Simulation summary

We ran PBEsol+DMFT on a N-for-O substitution (N_O) in B₂MnO₆Sr in R3̄ (1 in 24) and found that its highest long-lived on-site d-electron moment in the paramagnetic (PM) phase is 2.992 μB and its maximum short-time (τ = 0) d-shell moment is 3.181 μB.